Computed values

Compound, Symmetry, Theory, Result
Ba₂Zn₃HgAl₂Ge₂, C2, PET-OMat-S (machine-learned potential), shear modulus (Hill average) 28.46 GPa; Young's modulus (Hill average) 70.93 GPa; highest zone-centre vibration of the computed cell 237.4 cm⁻¹; energy of mixing from BaZn2AlGe and BaHg2AlGe in the Imm2 structure -16.67 meV/atom; Poisson's ratio (Hill average) 0.246; longitudinal speed of sound in a polycrystal 3.695 km/s
Fe₄Co₂SnSi, P4̄m2, PET-OMat-S (machine-learned potential), shear modulus (Hill average) 83.36 GPa; Young's modulus (Hill average) 218.3 GPa; elastic constant C11 320.5 GPa; elastic constant C12 74.76 GPa; elastic constant C13 170.4 GPa; elastic constant C33 248.7 GPa